First-principles data

formula & case & functional & remark & Co 2p3/2 core-level binding energy (CLBE, Fermi-level reference, aligned to one measured peak) [eV] \\
\hline
adsorbate-free Co (0001) facet & surface Co atom (bonded to 9 Co, and to Cl of the adsorbate; 0.1 Å above the adsorbate-free surface's top heavy atom) beside intact adsorbed SiMe3Cl, surface coverage 1.19 nm⁻² & RPBE ΔSCF on r2SCAN+rVV10 geometries & its lab check passed, but had no case like this; its calibration, in a metal, may not carry over; at best metastable, as a reacted form is lower; about the mean of a spin-split line & 778.10 \\